First-principles data

## 4H-silicon carbide
TPSS results
average electron effective mass: 0.35 m₀
experimental value: electron mass 0.36 m_e (4H, 300 K)

## Mg2SnSiN4 in I-4
PET-OMAD-S+D3(BJ) (machine-learned potential) results
remark: without LO-TO splitting
highest optical phonon frequency at Γ: 774 cm-1

## ordered Ge₀.₃Si₀.₇ in Imm2, (001)-plane biaxial strain: +1.6%, cell clamped out of plane
GGA-PBEsol results
remark: doubtful: the gap is so narrow that the bands may be inverted
average electron effective mass: 0.23 m₀

## Ga₂B₃N₃As₂ in Cm, keeping the Ga₂B₃N₃P₂ lattice
GGA-PBE results
average electron effective mass: 0.38 m₀

## hexagonal diamond Si in P63/mmc, +2.4% uniaxial strain along [0001], other dimensions held
r²SCAN results
wavenumber of the lowest-lying optical phonon at the Brillouin zone centre (negative if imaginary): 118.8 cm-1

## HgCs₂F₄ in I4/mmm, -3% isotropic strain within the (001) plane
DFT-LDA results
strain along the (001) plane normal: 2.765 %

## PbHfSr₂O₆ in C2/m
r²SCAN results
Pb-site bond length averaged over the 6 nearest neighbours: 2.164 Å

## SnSi₂O₆ in C222
GGA-PBEsol results
atomic volume: 16 A^3/atom

## Pb2SSe in R-3m, started as R-3m
GGA-PBE results
ΔHf: -0.6 eV/atom

## Cd2Ru2O7 in Fd-3m
SevenNet-l3i5 (machine-learned potential) results
remark: without LO-TO splitting
highest optical phonon frequency at Γ: 639 cm-1

## Sc4AlN5 in C2/m, +3% biaxial strain in the (010) plane
GGA-PBE results
distance from Al to its farthest first-shell neighbor: 2.263 Å
strain along the (010) plane normal: -1.208 %

## Hf₃S₄Se₂, ultrathin sheet, biaxially strained in plane by +0.75%
r²SCAN results
remark: doubtful
average electron effective mass: 0.45 m₀